DFT results

- monoclinic CdHgIn8Sb8Se2 in #8: PET-OMat-S (machine-learned potential) (remark: doubtful) excess enthalpy over a mechanical mixture of R3m CdIn4Sb4Se and R3m HgIn4Sb4Se -1.156 meV atom⁻¹